Calculated properties

MgO (Fm-3m), Cu migration by the interstitial mechanism, path: the lowest for long-range travel, charge +1 / DFT-r2SCAN (remark: it may have changed its form; not checked against measurements) / migration barrier at +1% strain under uniaxial stress along [110] in the most favourable orientation: 0.087 eV